Formula, Symmetry, Case, Functional, Remark, Result
Ba₃Mo₂O₉, R3̄c, -, HSE06+BSE, -, lowest direct exciton binding energy 1.181 eV; real part of the complex refractive index at 589 nm with excitonic effects 2.182
Ge₂Si₃Sn, P1, "neutral Ge vacancy defect (Vac_Ge) (next to 2 Ge and 2 Si), 48-atom supercell, elemental reference states", r2SCAN, doubtful: a label or description may not fit the structure that was computed, defect formation enthalpy ΔH_f 1.30 eV
KBiTe2, R-3m, "(11-20) surface, 9.0 Å film", HSE12, -, computed minimum direct band gap 2.246 eV
Al₃CoTi₄ (010), Cm, film thickness 7.5 Å, PBEsol, -, surface formation energy 1.97 J/m^2
La₂RhSn₄, Amm2, -, PET-MAD-S 1.6 (machine-learned potential), -, minimum optical phonon frequency ω_min at the Γ point (imaginary modes negative) 33.67 1/cm
Al₃CoNiPt, P4/mmm, -, r2SCAN, -, a-axis length 2.835 Å; c 18.61 Å
BiCu₆PS₈, F4̄3m, -, r2SCAN, -, formation energy -0.27 eV per atom
AgPd₂Se₄, I4₁/amd, "Ag-site Au (Au_Ag), 1 of 4 replaced", LDA, doubtful: it includes the strain energy of another functional's geometry, substitution energy E_sub 0.07 eV